Computed values

With PBEsol, we obtain for interstitial O at the (112)[1-10] symmetric tilt grain boundary in C11b MoSi2 (1.22 solute atoms per nm²) (remark: not checked against measurements) an E_seg at the most stable site vs. the same site type in bulk MoSi2 (negative if bound) of -1.56 eV.